crystal  symmetry  functional  remark  ω_max(Γ) [cm⁻¹]
Cu2Ge  Fm-3m, No. 225  WC  without LO-TO splitting  216